Simulation summary

We ran optB88-vdW//rev-vdW-DF2 on the reaction CH3C(O)O* + O* → CH2C(O)O* + OH* on the Pt(111) surface (remark: not checked against measurements) and found that its ΔE_rxn (species adsorbed separately) is 0.68 eV. We ran TASK on r2SCAN geometries on Mg-doped AlAs (F-43m, 6.25% of Al sites substituted, 1.4×10²¹ cm⁻³) (periodic array of neutral dopants, at the undoped r2SCAN lattice, no spin-orbit coupling) (remark: the same calculation in HSE06 missed its lab check) and found that its hole conductivity effective mass is 0.626 m₀ and its unscreened plasma energy ħω_p is 1.73 eV. When an ordered monolayer of the carboxylic acid C3H6O2 (R-COOH → RCOO* + ½ H2, R = ethyl) on bare RuAl(110) (5.32 molecules per nm², 2 per cell) is calculated with optB88-vdW on rev-vdW-DF2 geometries (remark: not checked against measurements; r2SCAN+rVV10's magnetism here may be an artefact), the SAM formation energy per molecule vs the unfunctionalized surface and gas-phase precursor (negative if exothermic) is -1.68 eV. When the Si knock-on in N2OSi2 (sinoite structure, axes c < b < a, bonded to 3 N and 1 O, 200-atom cell at 0 K, kicked about 3° off [010], 31° from pointing at a bonded neighbour, on a line that passes 0.9 Å from the N atom 1.5 Å ahead, one trajectory after a recoil of 51.4 eV) is calculated with HSE06 on r2SCAN geometries (remark: not checked against measurements), the stored energy E_stored of the displacement damage after structural relaxation is 14.20 eV. We ran PBEsol on rescaled r2SCAN geometries on an added sulfur atom in amorphous Ta36Si14N50 (mean over cells, without zero-point energy) (remark: not checked against measurements; a cell of the glass isn't fully settled; the settled glass's own saddles weren't calculated, which makes the barrier unsure; leaves out a cell with no converged saddle; for H in metallic glasses such barriers are mostly above the measured ones; a learned potential made the glass) and found that its permeation activation energy (per atom, referenced to gas-phase triplet S2) is 1.79 eV. We ran rev-vdW-DF2 on the reaction CHOH* → HCO* + H* on Al-terminated Ni2Al3(10-11) (remark: not checked against measurements) and found that its ΔE_rxn (species adsorbed separately) is -1.54 eV. We ran ωB97M-V/C-PCM//B3LYP-D4 on the cleavage of the Si–C bond in SiF3-C(SiH3)3 (model cluster for SiC or SiCO) by aqueous F⁻ (3 further explicit waters, etchant at 1 mol/L, associative path) (remark: this method missed its lab check) and found that its reactant-complex free energy at 25 °C, referenced to the free reactants is 46.0 kJ mol⁻¹, its relative Gibbs energy of intermediate 1 (adduct, 25 °C, separated reactants = 0) is -22.7 kJ mol⁻¹, its G_rel(TS2) at 25 °C (Si–O bond making, isolated reactants = 0) is -8.8 kJ mol⁻¹, its ΔG of the second intermediate vs. separated reactants (adduct, 25 °C) is -15.4 kJ mol⁻¹, its free energy of the third intermediate, with the bond cleaved and a new group attached to the centre, with respect to the isolated reactants at 25 °C is 57.1 kJ mol⁻¹ and its Gibbs free energy of the fourth transition state (3 H transfers) relative to the separated reactants at 25 °C is 61.9 kJ mol⁻¹. When the reaction CHNH* → CH* + NH* on Al/Ni-terminated NiAl(110) precovered with 5.3 Al(CH3) per nm² (0.94 nm² cell) is calculated with harmonic transition-state theory on r2SCAN+rVV10//rev-vdW-DF2 (remark: the same calculation in rev-vdW-DF2 missed its lab check on clean surfaces' barriers), the lg(k_fwd/s⁻¹) at 200 °C is -0.9, the lg(k_fwd/s⁻¹) at 300 °C is 1.6 and the lg(k_fwd/s⁻¹) at 400 °C is 3.3. We ran DFT-r2SCAN on Rh migration by the vacancy mechanism in IrSi (space group Pnma) (starting from Rh on Si's site and a vacancy of Si, whose lowest pair has Rh moved to Ir's site, axes b < a < c, rich limits set by the pure elements or spontaneous vacancies, ignoring other compounds) (remark: this method missed its lab check; an upper bound; diffusion in real samples may be far faster) and found that its diffusion activation energy at the equilibrium vacancy concentration under Ir-rich conditions is 2.31 eV and its diffusion activation energy at the equilibrium vacancy concentration under Si-rich conditions is 3.77 eV. We ran PBE0-D3(BJ)//ωB97X-D3(BJ) on the gas-phase protolysis ScCp2Cl + HI → ScCp2I + HCl (remark: the same calculation in ωB97M-V missed its lab check on transition metals' reaction enthalpies) and found that its molar reaction enthalpy ΔrH at T = 298 K is -2.2 kJ mol⁻¹. When the product complex of the gas-phase ligand exchange SiH2(CH2CH3)(N(CH3)2) + Zn(C2H5)2 → SiH(CH2CH3)2(N(CH3)2) + ZnH(C2H5) (singlet) is calculated with ωB97X-D3(BJ), the Zn-H bond distance (bond that forms during the reaction) is 1.57 Å and the Mayer bond order of the Zn–H bond formed in the reaction is 0.97. When near-interface N_O plus F in an a-Al2O3/a-InGaZnO4 stack (0.2 Å into the amorphous InGaZnO4 from interface 1) is calculated with HISS (remark: one site in one model; includes a wider rearrangement of the stack; its depth differs with its charge; not checked against measurements), the passivation reaction energy referenced to F2 molecules, with the Fermi level at mid-gap of amorphous InGaZnO4 (negative = exothermic) is -3.14 eV and the defect passivation energy using HF precursor, 1/2 H2 released, mid-gap Fermi level of amorphous InGaZnO4 (negative = energy released) is -0.10 eV. We ran DFT-r2SCAN on Te_As at the As core of the Frank partial bounding an intrinsic stacking fault in cubic GaAs (gallium arsenide) (space group F-43m) (Burgers vector 1/3⟨111⟩, line along ⟨110⟩, fault plane (111), lowest core structure found, one defect per 16.0 Å of line) (remark: this method missed its lab check in Si; includes the potential of a charged line, which depends on the cell) and found that its dislocation binding energy for a Fermi level 0.09 eV above the valence band maximum, positive if attractive is 0.62 eV and its dislocation binding energy for a Fermi level 0.85 eV above the valence band maximum, positive if attractive is 1.25 eV. We ran PBE0-D3(BJ)/SMD//B3LYP-D4 on water-induced Sn–N bond breaking at an oxidized tin nitride surface under aqueous conditions (cluster model: Sn(OH)3-NHSn(OH)3) (3 further explicit waters, in pure water, hydrolysis) (remark: this method missed its lab check; the metal has fewer neighbors than in many solids, so may react far more easily than its film; the metal may hold too few waters; ωB97M-V's barriers on metals are below measured ones; forms with a further bridge, which can be much lower, were left out) and found that its effective activation Gibbs energy at 25 °C (maximum rise above the lowest preceding minimum, reactants included) is 62.1 kJ mol⁻¹ and its log10 k (Eyring, per bond, k in s⁻¹, 25 °C, pure water) is 1.9. We ran r2SCAN ΔSCF on r2SCAN+rVV10 geometries on an F atom (bonded to C, and to Zr of the surface; one of 2 alike) of intact adsorbed octafluorocyclobutane on clean m-ZrO2(-111) (coverage 0.75 per nm²) (remark: not checked against measurements) and found that its chemical shift ΔEb of the fluorine 1s binding energy relative to fluorine bonded to carbon in C4F8 vapour is -0.59 eV, its initial-state contribution to the F 1s core-level shift relative to F bonded to C in gas-phase C4F8 is 0.86 eV and its final-state term of ΔBE(F 1s) vs. gas-phase C4F8 (reference F bonded to C) is -1.45 eV. When an O atom (bonded to 2 H, and to Zn of the surface; donating 2 H bonds to O) of intact adsorbed H2O on hydroxyl-terminated wurtzite ZnO(0001) with bridging OH at a surface density of 5.6 nm⁻² (coverage 0.92 per nm²) is calculated with r2SCAN ΔSCF on r2SCAN+rVV10 geometries (remark: not checked against measurements; the slab has an unscreened polarization field; a bond of the surface opens), the O 1s core-level shift with respect to O bound to 2 H atoms in gaseous H2O is -4.50 eV, the O 1s BE shift, initial-state part (reference: O bonded to 2 H in gas-phase H2O) is -1.63 eV and the final-state relaxation contribution to the O 1s chemical shift from oxygen bonded to 2 hydrogen atoms in the free H2O molecule is -2.87 eV. When an O atom (bonded to 2 Ga and 1 Zn; 3.05 Å from the defect) at interstitial H (charge -1; as H on metal; nearest metals Ga at 1.5 Å, Ga at 2.4 Å, Ga at 2.6 Å, Ga at 3.0 Å and Ga at 3.1 Å) in amorphous ternary oxide containing gallium and zinc in a mole ratio of 5 to 1 is calculated with DFT-r2SCAN (remark: such values missed their lab check; a learned potential made the glass; usually not the lowest form at this charge), the NQCC C_Q for ¹⁷O is 5.78 MHz and the EFG asymmetry parameter η is 0.20. When a free-standing (0001) film of 7 cation layers cut from α (corundum, R-3c) Al2O3 (indexed on a 4.8 × 4.8 × 13.0 Å cell, 2×2 cell, bare, doped with 1 La for Al per 78 Å² cell, dopants in the middle layers) is calculated with r2SCAN+rVV10 (remark: not checked against measurements; the k-mesh can miss a band edge), the higher of the two faces' vacuum levels minus the valence band edge energy is 6.38 eV, the depth of the valence band maximum below the lower of the two surface vacuum levels is 5.72 eV, the EA (higher-vacuum-level surface) is 1.90 eV, the E_vac − E_CBM on the side where the vacuum level is lower is 1.23 eV and the calculated VBM–CBM gap (counting any surface states) is 4.48 eV. When Hf on Al's site next to a vacancy of N in wurtzite AlN (space group P63mc) (net spin 2 μB at charge 0 and 1 μB at charge -1) is calculated with DFT-r2SCAN (remark: such values missed their lab check), the E_rel (q = 0, from the q = -1 geometry) is 0.68 eV, the Huang–Rhys S of the final charge state 0 after a vertical transition at the geometry of charge state -1 is 11, the ħω_eff, charge state q = 0, along the 0/-1 configuration coordinate is 51 meV, the E_rel (q = -1, from the q = 0 geometry) is 0.67 eV, the Huang–Rhys S of the final charge state -1 after a vertical transition at the geometry of charge state 0 is 11 and the ħω_eff, charge state q = -1, along the 0/-1 configuration coordinate is 51 meV. When an In atom (bonded to 5 O; 2.31 Å from the defect) at an O vacancy (charge +2; the missing O was bonded to 1 In and 3 Zn; nearest metals Zn at 2.2 Å, In at 2.3 Å, Zn at 2.3 Å, Zn at 2.9 Å and Zn at 3.7 Å) in amorphous In-Ga-Zn oxide (In:Ga:Zn = 5:1:6) is calculated with LAK on r2SCAN geometries (remark: such values missed their lab check, which had only other elements; a learned potential made the glass; includes a lasting rearrangement of the glass), the ¹¹⁵In quadrupole coupling C_Q (eQV_zz/h) is -390 MHz. We ran DFT-r2SCAN on Al diffusion along the Σ13 (510)[001] symmetric tilt grain boundary in fcc Cu (remark: this method missed its lab check) and found that its Q ∥ [001] (incl. any defect formation) is 0.73 eV and its Q ∥ [1-50] (incl. any defect formation) is 1.87 eV. When the abstraction reaction Ga(C2H5)3 + CH3 → Ga(CH3CH)(C2H5)2 + CH4 in the gas phase is calculated with ωB97X-D3(BJ), the distance between the C and H atoms of the reacting bond in the first reactant is 1.11 Å, the MBO of the reacting C–H bond in reactant 1 is 0.92, the Hirshfeld stockholder charge of the first reactant's gallium atom is 0.50 e and the Hirshfeld (stockholder) charge on the carbon atom at the site of reaction in the first reactant is -0.23 e. When the bound O–vacancy pair, with the vacancy on the Si site, in orthorhombic ZrSi2 (zirconium silicide) (space group Cmcm) (the lowest of the inequivalent Si sites, O next to 1 Si and 2 Zr, including the vacancy's formation, O taken from H2O with release of H2, removed Si referred to the pure element) is calculated with RPBE on rescaled r2SCAN geometries (remark: not checked against measurements), the solution energy E_sol excluding zero-point energy is 1.26 eV and the solution energy including r2SCAN zero-point energy is 1.04 eV. We ran ωB97X-D3(BJ) on the addition reaction WOF4 + H2S → W(OH)(SH)F4 in the gas phase and found that its interatomic distance of the former H–S bond in the product is 2.99 Å, its H–S Mayer bond order in the product (broken bond) is 0.00, its length of the new tungsten–sulfur bond in the reaction product is 2.36 Å, its Mayer bond index for the W-S bond formed in the product is 1.23, its length of the new hydrogen–oxygen bond in the reaction product is 0.96 Å and its Mayer bond index for the H-O bond formed in the product is 0.92. We ran PBEsol ΔSCF on r2SCAN+rVV10 geometries on an O atom (bonded to C and Hf, and to Mo of the surface; one of 3 alike) of intact adsorbed Hf(OiPr)4 on bare Mo(110) (coverage 0.65 per nm²) (remark: not checked against measurements) and found that its core-level O 1s binding-energy shift (relative to O bonded to C and Hf in gaseous Hf(OiPr)4, after adding the adsorbate-free surface's work function) is -0.30 eV. We ran HSE06-D3(BJ)//r2SCAN+rVV10 with a ωB97M-V cluster correction on the etch step (*Si)2(*SiH)Si• + NF3(g) → (*Si)2(*SiH)SiF + NF2(g) (the dangling bond taking F from NF3) on Si(100)-(2×1), with one H on each dimer atom (1.18 nm² cell) (remark: not checked against measurements) and found that its energy change on adsorption of the intact reactant (negative if bound) is -0.11 eV, its reaction energy from separated reactants to separated products is -3.33 eV, its reaction energy before product desorption (relative to isolated reactants) is -3.46 eV and its desorption energy of the gas-phase product is 0.13 eV. When a Hf atom (bonded to 4 O, and to F of the surface) of intact adsorbed Hf(OMe)4 on β-Si3N4(0001) with 6.0 F and 6.0 NH per nm² (coverage 0.67 per nm²) is calculated with r2SCAN ΔSCF on r2SCAN+rVV10 geometries (remark: its lab check passed, but had no case like this; its calibration, in a metal, may not carry over; at best metastable, as a reacted form is lower; less sure for a transition metal in a compound), the BE(Hf 4f7/2) relative to E_vac of the surface prior to adsorption (single-line experimental calibration) is 21.39 eV. When the reaction SiH4(g) → SiH3* + H* (dissociative adsorption; SiH3 goes to the P atom and H to the In atom) at two top atoms that face each other across a trough (bare In and bare P) on clean InP(110) (1.47 nm² cell) is calculated with r2SCAN+rVV10 (remark: this method missed its lab check on barriers), the E_act (adsorbed reactants → TS) is 0.40 eV, the ΔE‡ relative to separated reactants is 0.04 eV, the ΔE‡_rev is 0.39 eV and the overall activation energy (maximum energy increase from any state to any later state) is 0.40 eV. We ran r2SCAN molecular dynamics on one impact of a neutral 50 eV Ar atom on bare germanium (100) with p(2×2) dimer buckling (incident along the normal, aimed at a point 0.1 Å from the middle of the widest gap between the top atoms, on a line that passes 1.88 Å from Ge 1.6 Å below the top and 0.26 Å from Ge 3.0 Å below the top, slab at 0 K, depths below the host's highest atom, negative above it) (remark: one trajectory, not a mean) and found that its shortest projectile–atom distance in the 0.8 fs snapshot is 3.90 Å, its shortest projectile–atom distance in the 5 fs snapshot is 3.58 Å, its shortest projectile–atom distance in the 9.2 fs snapshot is 3.16 Å, its shortest projectile–atom distance in the 13.4 fs snapshot is 2.67 Å, its shortest projectile–atom distance in the 17.7 fs snapshot is 2.27 Å and its shortest projectile–atom distance in the 22.1 fs snapshot is 1.95 Å. When the reaction Si3H8* → SiH3SiH2* + SiH3* on Ni/Si-terminated NiSi(111) precovered with 1.9 acac per nm² (1.54 nm² cell, acac: acetylacetonate) is calculated with RPBE//rev-vdW-DF2 (remark: an adsorbed state may be short-lived; the surface itself rearranges; only an estimate, as no saddle converged; the reactant is unbound in this method, so this means little), the barrier height from the adsorbed reactant to the transition state is 1.56 eV. When the gas-phase oxidative addition Mo(EtCp)2 + H2O → MoH(EtCp)2(OH) is calculated with ωB97M-V//ωB97X-D3(BJ) (remark: this method missed its lab check on activation energies), the ΔH‡ (298 K, singlet path, vs. separated reactants) is 58.6 kJ mol⁻¹. When Ni grown on Ni(111) by thermal ALD with NiCp2 as the precursor and O2 as the co-reactant (doses: 10 Pa for 2 s then 100 Pa for 10 s, with 5 s purges) is calculated with a mean-field microkinetic model on RPBE//rev-vdW-DF2 (worse than guessing on published processes) (remark: this model missed its lab check; the growth of metal is probably false, as such processes give oxides; the model has no sink for the precursor's carbon, so any that stays limits growth; saturation is unsure, as dense layers rebuild the surface; no growth of Ni; that may be false, as this functional puts deposition too far uphill), the net Ni gain per ALD cycle at a substrate temperature of 300 °C is 0.00 atoms/nm² and the net Ni gain per ALD cycle at a substrate temperature of 400 °C is 0.00 atoms/nm².